Simulation summary

We ran r²SCAN+rVV10 on the (11-20) surface of HfNbCN (R3m) (7.9 Å film) (remark: doubtful: it includes the strain energy of another functional's geometry) and found that its surface energy is 3.48 J/m2.